* GaInO3 (11-20) [R3c, no. 161], 10.5 Å thick: PBEsol ionization potential 7.05 eV